Calculations on the gas-phase ion-pair formation e⁻ + EtCOOH → CH3CH2CO2⁺ (rearranged) + H⁻ + e⁻ (parent molecule: propionic acid) with r2SCAN-D4//ωB97X-D3(BJ) (remark: not checked against measurements) yield a 0 K thermochemical limit for the reaction of 11.02 eV.

Calculations on the reaction SiHOC(CH3)(CHC(CH3)(O))* → SiOC(CH3)(CHC(CH3)(O))* + H* on Si-terminated NiSi2(111) with RPBE//rev-vdW-DF2 yield a reaction barrier measured from the adsorbed reactant of 0.71 eV.

Calculations on the aqueous oxidation of the Si-Si bond of SiF-Si across the dimer of a nine-atom cage cut from Si(100) and capped with H (a cluster model of silicon) by HO2⁻ (microsolvated by 3 additional H2O, c(etchant) = 1 mol/L, oxidation in multiple steps) with ωB97M-V/SMD//B3LYP-D4 (remark: this method missed its lab check) yield a relative Gibbs energy of the pre-reactive complex (25 °C, separated reactants as zero) of 17.7 kJ/mol, a relative Gibbs energy of TS1 (Si-O bond forming and H transfer, 25 °C, separated reactants taken as zero) of 37.1 kJ/mol, a Gibbs free energy of the first intermediate (adduct) relative to the separated reactants at 25 °C of -19.5 kJ/mol, a Gibbs free energy ΔG at 25 °C of the second transition state, in which the Si–Si bond breaks, referenced to infinitely separated reactants of -11.7 kJ/mol, a ΔG(separated reactants → Int2) at 25 °C, with the bond cleaved and a new substituent on the central atom of -25.0 kJ/mol and a Gibbs energy of the third transition state relative to the separated reactants (Si-O forms, O-O breaks and 2 H transfers, 25 °C) of 19.0 kJ/mol.

With transition-state theory on r2SCAN+rVV10, we obtain for the reaction Si-O + HF → Si-F + H-O of one molecule with one Si-O bond in phosphosilicate glass with one P to eight Si (modelled as Si32P4O74) (at one 1.61 Å bond picked as typical, with the attacked Si bonded to 4 O, and the leaving O to 2 Si at an angle of 162° to the bond) (remark: not checked against measurements; the glass is a bond-switching model; may be several orders of magnitude too high; rough, as the saddle's unstable mode wasn't resolved; a higher saddle may lie on the way; no tunnelling or back reaction) a log10 of the reaction rate constant k in s⁻¹ at 25 °C, starting from the molecular precursor state beside the bond of -21.0 and a decadic logarithm of the rate in s⁻¹, normalised per bond, with the dissolved molecules in equilibrium with 1 bar of gas at 25 °C of -21.0.